DFT results

Compound & Symmetry & System & Theory & Result \\
\hline
PdPt$_4$ & C2/m & (001) biaxial strain, ε = +0.5% & EAM (force field) & volume 15 Å³/atom \\
V3TaNb2C6 & P-6 & +3.6% shear strain between [11-20] and [1-100] & GGA-PBEsol & mean distance to the nearest neighbour 2.036 Å; shortest distance from Ta to its first shell of neighbours 2.221 Å; longest distance from Ta to its first shell of neighbours 2.228 Å \\